compound & symmetry & case & method & result \\
\hline
ZrAuGa & Pnma & Pb substituting for Ga, 1 in 8 & r2SCAN meta-GGA & a 6.803 angstrom; unit-cell edge length b 4.122 angstrom; c-axis length 7.938 angstrom; ⟨d⟩ from the doped site to its 9 NNs 2.908 angstrom; volumetric strain based on volume per atom 2.922 % \\
tetragonal In$_5$YLa$_4$ & P4/mmm & (101) surface, 11.2 Å thick film & r2SCAN+SOC & work function 3.23 eV \\